HSE06+D3 run on HgSiI2 (Pmma) finished: average volume per atom = 39.3 Å³/atom
DFT-r2SCAN run on ordered In1.5Al0.5O3 (Pnma, No. 62) finished: magnetic moment = 0.00 μB per atom
DFT-r2SCAN run on TaZnGa2 (Cmmm, No. 65), (001)-oriented surface finished: work function = 3.56 eV
DFT-r2SCAN run on Ti4Hg2TlC3 (R3m), (0001) surface finished: γ_surf = 0.47 J/m^2
DFT-PBEsol run on Ba4Ge3O10 (C2/c, No. 15) finished: magnetic moment = 0.00 μB per atom
r2SCAN+rVV10 run on Sc2PdSb2 (R3m) finished: bulk modulus B = 87 GPa
r2SCAN+rVV10 run on AgNbO3 (R-3, No. 148) finished: magnetic moment = 0.00 μB per atom
G₀W₀@r2SCAN (with r2SCAN's spin-orbit coupling added) run on Al2SeS (R3m) finished: computed lowest direct energy gap at the G0W0 level including spin–orbit interaction = 3.87 eV, computed G0W0+SOC direct–fundamental gap difference = 1.01 eV
DFT-r2SCAN run on CsCuP2S6 (I4/mcm, No. 140) finished: formation energy from the elements = -0.52 eV atom⁻¹
DFT-r2SCAN run on Ta15C13 (Immm, No. 71) finished: shear modulus = 195 GPa, Young modulus = 486 GPa
DFT-r2SCAN run on GeSiB5 (C2) finished: formation energy from the elements = 0.01 eV atom⁻¹
DFT-HSE06 run on Ir5PtIn3SnS4 (P2) finished: computed VBM–CBM gap = 0.49 eV
DFT-r2SCAN run on HfPd (Pnma, No. 62) finished: computed VBM–CBM gap = 0.00 eV
DFT-r2SCAN run on Cs2Na3WAs3Se (P2_1/c, No. 14), (011)-oriented surface finished: γ_surf = 0.29 J/m^2
r2SCAN+rVV10 run on GaAlTe3 (Cc, No. 9), (130)-oriented surface finished: γ_surf = 0.51 J/m^2
r2SCAN+D4 run on LiH2AsO4 (C2/c) finished: bulk modulus B = 70 GPa